Computed values

tetragonal CdCl$_{5}$Cs$_{3}$ [No. 140], neutral cesium interstitial, 36-atom host supercell, chemical potentials taken from the elemental phases | r2SCAN+D4 (remark: doubtful: it includes the strain energy of another functional's geometry) | defect formation energy: 0.28 eV